Computed values

Sr2Pd2Pt (Immm, orthorhombic) was studied in r²SCAN, where its E_f equals -0.72 eV atom⁻¹. Within r²SCAN, Co3Ni8IrSb12 (P-31m, trigonal) is found to have an E_f of -0.19 eV atom⁻¹. Rb2LiPtF5 (P4/mmm, tetragonal) was studied in r2SCAN+rVV10, where its E_f equals -2.50 eV atom⁻¹. CsBaSr2Ge4 (Cmm2) was studied in r²SCAN, where its E_f equals -0.54 eV atom⁻¹. Within r²SCAN, PaGa3 (P6_3/mmc, hexagonal) is found to have an E_f of -0.39 eV atom⁻¹. Within optB88-vdW, ZrGeSi2Te6 (R3, rhombohedral) is found to have an E_f of -0.31 eV atom⁻¹. BaYPd3 (Immm, orthorhombic) was studied in r²SCAN, where its E_f equals -0.72 eV atom⁻¹. Within r²SCAN, Cu11ZnGa4 (Pm-3m, cubic) is found to have an E_f of -0.09 eV atom⁻¹. Pb12Ti11TcO35F (Fmm2, orthorhombic) was studied in r²SCAN, where its E_f equals -2.46 eV atom⁻¹. Within r2SCAN+rVV10, Pb7GdTh8Cl48 (P-3) is found to have an E_f of -2.13 eV atom⁻¹. Ta4C3Sb2 (P-3m1, trigonal) was studied in r2SCAN+rVV10, where its E_f equals -0.51 eV atom⁻¹. Ru2VSi (Fm-3m, cubic) (non-spin-polarized) was studied in r²SCAN, where its E_f equals -0.60 eV atom⁻¹.